Calculated properties

At the r2SCAN level, a Ga-for-Zn substitution in monoclinic Pt$_{7}$Sr$_{3}$Zn$_{2}$ (C2/m) (1 of 6 replaced) shows a length of lattice vector a of 9.661 Å, a b-axis length of 5.577 Å, a lattice parameter c of 9.096 Å, an average nearest-neighbor distance at the 6-coordinate dopant site of 2.553 Å and a change in average atomic volume of 0.164 %.
At the r2SCAN level, a N-for-O substitution in hexagonal scandium(II) oxide (P6$_{3}$/mmc) (1 of 18 replaced) shows a length of lattice vector a of 3.108 Å, a lattice parameter c of 5.345 Å, an average nearest-neighbor distance at the 6-coordinate dopant site of 2.204 Å and a change in average atomic volume of 0.173 %.
According to r2SCAN, Au substituting for Cu in LaYCu2 (Fm-3m) (1 in 16) has a length of lattice vector a of 7.142 Å, an average nearest-neighbor distance at the 8-coordinate dopant site of 3.126 Å and a change in average atomic volume of 0.809 %.
According to r2SCAN, tetragonal AuBa$_{2}$ (I4/mmm) has a length of lattice vector a of 4.062 Å and a lattice parameter c of 15.26 Å.
According to r2SCAN+rVV10, rhombohedral I$_{6}$Na$_{2}$Tc (R$\bar{3}$) has a length of lattice vector a of 7.501 Å and a lattice parameter c of 18.85 Å.
According to r2SCAN, Mg4La2PtCu (Amm2) has a length of lattice vector a of 8.227 Å, a b-axis length of 4.401 Å and a lattice parameter c of 10.35 Å.
According to r2SCAN, a Sc-for-vanadium substitution in orthorhombic CaO$_{5}$V$_{2}$ (Pmmn) (1 of 8 replaced) has a length of lattice vector a of 3.584 Å, a b-axis length of 11.40 Å, a lattice parameter c of 4.943 Å, an average distance from the dopant site to its nearest neighbor of 1.853 Å and a change in average atomic volume of 1.455 %.
According to r2SCAN, tetragonal Fe$_{5}$Pd$_{4}$Pt (P4/mmm) has a length of lattice vector a of 2.714 Å, a lattice parameter c of 18.66 Å, a D$_{calc}$ of 10.87 g/cm3, a mean NN distance of 2.675 Å and a shortest nearest-neighbor distance of 2.673 Å.
At the r2SCAN level, a Ge-for-N substitution (site 1 of 4) in rhombohedral AlN$_{7}$Sc$_{6}$ (R$\bar{3}$m) (x_Ge = 14.3%) shows a length of lattice vector a of 3.158 Å, a lattice parameter c of 58.41 Å, an average nearest-neighbor distance at the 6-coordinate dopant site of 2.846 Å and a change in average atomic volume of 9.874 %.
At the r2SCAN level, a Ca-for-Ti substitution in cubic Laves phase Co$_{2}$Ti (1 of 8 replaced) shows a length of lattice vector a of 6.637 Å, an average nearest-neighbor distance at the 16-coordinate dopant site of 2.871 Å and a change in average atomic volume of 2.694 %.
At the r2SCAN level, a Pt-for-Ir substitution (site 1 of 3) in orthorhombic Ge$_{3}$Ir$_{4}$La$_{2}$Rh (C222) (1 of 12 replaced) shows a length of lattice vector a of 5.992 Å, a b-axis length of 5.991 Å, a lattice parameter c of 10.43 Å, an average nearest-neighbor distance at the 4-coordinate dopant site of 2.560 Å and a change in average atomic volume of 0.250 %.
According to PBEsol, a S-for-O substitution (3-fold site) in orthorhombic Nb$_{2}$O$_{6}$SrTi$_{2}$ (Cmmm) (1 of 18 replaced) has a length of lattice vector a of 5.792 Å, a b-axis length of 5.803 Å, a lattice parameter c of 8.127 Å, an average nearest-neighbor distance at the 3-coordinate dopant site of 2.381 Å and a change in average atomic volume of 3.339 %.